DFT results

Ga$_{3}$AsSb$_{2}$ (I-4m2), (001) in-plane biaxial strain of +3% by PBEsol => average volume per atom 27.4 Å3/atom
Nb$_{2}$Mo$_{2}$SSe$_{7}$ (P3m1), (0001) in-plane biaxial strain of -1% by PBE+D3(BJ) => average volume per atom 19.8 Å3/atom
TaNbO5 (Pm), at 1.5 GPa by r2SCAN => average volume per atom 13.7 Å3/atom
TaSbO$_{5}$ (I4mm) by PBEsol => average volume per atom 18.6 Å3/atom